Sc4ZrZn (110) (space group P4/mmm, No. 123) (9.1 Å thick film) was studied in PET-MAD-S 1.6 (machine-learned potential), where its surface energy equals 1.3 J/m2.

Within SevenNet-0 (machine-learned potential), the (11-20) surface of La2SbSe (space group R-3m) (6.6 Å film) is found to have a surface energy of 0.8 J/m2.

Within DFT-LDA, Ba2TlPCl2 (11-20) (space group P-6m2, No. 187) (8.9 Å thick film) (remark: doubtful: it includes the strain energy of another functional's geometry) is found to have a surface energy of 0.4 J/m2.

Within PET-MAD-S 1.6 (machine-learned potential), the (100) surface of Ti2Bi (space group I4/mmm) (10.2 Å film) is found to have a surface energy of 1.4 J/m2.

Zr3FeCu (100) (space group C2/m, No. 12) (15.7 Å thick film) was studied in optPBE-vdW (remark: doubtful: it includes the strain energy of another functional's geometry), where its surface energy equals 1.7 J/m2.

Co2PdNi6 (001) (space group C2/m, No. 12) (21.3 Å thick film) was studied in SevenNet-l3i5 (machine-learned potential), where its surface energy equals 2.8 J/m2.

SrPtAs (100) (space group I41md, No. 109) (12.8 Å thick film) was studied in DFT (PBEsol), where its surface energy equals 1.0 J/m2.

Within vdW-DF2, TiRhPtZn (100) (space group I-4m2, No. 119) (8.0 Å thick film) (remark: doubtful: it includes the strain energy of another functional's geometry) is found to have a surface energy of 1.5 J/m2.